| Crystal | System | Functional | Remark | Result |
|---|---|---|---|---|
| amorphous In-Ga-Zn-O (In:Ga:Zn = 2:1:2) | O atom (bonded to 2 In and 2 Zn; 3.37 Å from the defect) at interstitial H (charge -1; as H on metal; nearest metals Zn at 1.6 Å, Ga at 1.8 Å, In at 3.0 Å, Zn at 3.5 Å and In at 3.5 Å) | r²SCAN | such values missed their lab check; a learned potential made the glass; usually not the lowest form at this charge; includes a lasting rearrangement of the glass | quadrupole coupling C_Q of ¹⁷O 2.01 MHz; field-gradient asymmetry η 0.84 |
| am-InGaZnO4 | O atom (bonded to 2 In and 2 Zn; 2.72 Å from the defect) at an O vacancy holding one H (charge +1; as H on metal; the missing O was bonded to 3 In and 1 Zn; nearest metals Zn at 1.8 Å, In at 2.1 Å, In at 2.4 Å, In at 2.5 Å and Ga at 3.6 Å) | HSE06 on r²SCAN geometries | such values missed their lab check; a learned potential made the glass | quadrupole coupling C_Q of ¹⁷O -2.18 MHz |
| a-Ga-Zn-O (cation ratio Ga:Zn = 1:5) | O atom (bonded to 4 Zn; 2.64 Å from the defect) at an O vacancy holding one H (charge +1; as H on metal; the missing O was bonded to 4 Zn; nearest metals Zn at 1.7 Å, Zn at 2.1 Å, Zn at 2.8 Å, Zn at 3.2 Å and Zn at 3.6 Å) | LAK on r²SCAN geometries | such values missed their lab check; a learned potential made the glass; includes a lasting rearrangement of the glass | quadrupole coupling C_Q of ¹⁷O 1.65 MHz |
| a-In-Ga-O (cation ratio In:Ga = 1:2) | O atom (bonded to 1 In and 2 Ga at 1.87 to 2.21 Å), pristine, quenched model 2 | LAK on r²SCAN geometries | such values missed their lab check; a learned potential made the glass | quadrupole coupling C_Q of ¹⁷O 3.97 MHz |